Calculated properties

- substitutional sulfur impurity at the Σ5 (210)[001] symmetric tilt grain boundary in face-centered cubic copper, one S atom per 0.14 nm² of boundary, pulled along its normal at 0 K with the lateral lattice held, 30-site bicrystal 3.6 Å across at its narrowest with boundaries 12 Å apart, strain counted from the clean bicrystal's length, tension positive: RPBE normal traction at 0% strain -2.5 GPa, normal traction at 3% strain -2.7 GPa, normal traction at 6% strain 1.6 GPa, normal traction at 9% strain 5.0 GPa, normal traction at 10.5% strain 6.4 GPa, normal traction at 11.25% strain 6.9 GPa
- Σ7 (321)[-111] symmetric tilt boundary in fcc Au doped substitutionally with Bi, one Bi atom per 0.32 nm² of boundary, pulled along its normal at 0 K with the lateral lattice held, 44-site bicrystal 5.1 Å across at its narrowest with boundaries 12 Å apart, strain counted from the clean bicrystal's length, tension positive: r2SCAN meta-GGA normal traction at 12% strain 4.9 GPa, normal traction at 15% strain 6.0 GPa, normal traction at 18% strain 5.7 GPa